## C2(ads) → 2 C(ads) on HfN(100) (Hf/N termination)
RPBE//rev-vdW-DF2 results
remark: the program warned about an electronic state
forward activation barrier from the adsorbed reactant: 3.17 eV

## elementary step *Si(CH$_{3}$)$_{3}$(N(CH$_{3}$)$_{2}$) → *Si(CH$_{3}$)$_{3}$ + *N(CH$_{3}$)$_{2}$ on the (110) surface of tungsten
r²SCAN+rVV10//rev-vdW-DF2 results
remark: the same calculation in rev-vdW-DF2 missed its lab check; only an estimate, as no saddle converged
forward activation barrier from the adsorbed reactant: 0.54 eV
transition-state energy relative to the gas-phase reactant: -0.84 eV

## surface reaction CHCCHCCCH_ads → CHCCCHCC_ads + H_ads on single-crystal Ru(10$\bar{1}$1)
optB88-vdW//rev-vdW-DF2 results
remark: the same calculation in rev-vdW-DF2 missed its lab check
forward activation barrier from the adsorbed reactant: 0.86 eV

## CHCHC* → CHC* + CH* on Rh(211)
r²SCAN+rVV10//rev-vdW-DF2 results
remark: the same calculation in rev-vdW-DF2 missed its lab check; the slab's lower magnetic state isn't used
forward activation barrier from the adsorbed reactant: 1.26 eV

## surface dissociation step AlHCl* + * → AlCl* + H* on Al/Rh-terminated RhAl(110)
RPBE//rev-vdW-DF2 results
remark: a bond is so stretched that an adsorbate may be little more than its pieces
forward activation barrier from the adsorbed reactant: 0.02 eV

## the reaction CH3CHC* → CH2CHC* + H* on Al-terminated Al3Ti(110)
RPBE//rev-vdW-DF2 results
forward activation barrier from the adsorbed reactant: 1.35 eV

## dissociation of adsorbed CH$_{2}$C into CHC* and H* on Al-terminated Al$_{3}$Ta(110)
optB88-vdW//rev-vdW-DF2 results
remark: the same calculation in rev-vdW-DF2 missed its lab check
forward activation barrier from the adsorbed reactant: 1.30 eV

## CH$_{3}$C(CH$_{2}$)NCHC* dissociation to CH$_{2}$C(CH$_{2}$)NCHC* + H* on Ni-terminated δ-Ni$_{2}$Si(100) (cell axes ordered b < a < c)
optB88-vdW//rev-vdW-DF2 results
remark: the same calculation in rev-vdW-DF2 missed its lab check; the surface itself rearranges
forward activation barrier from the adsorbed reactant: 0.98 eV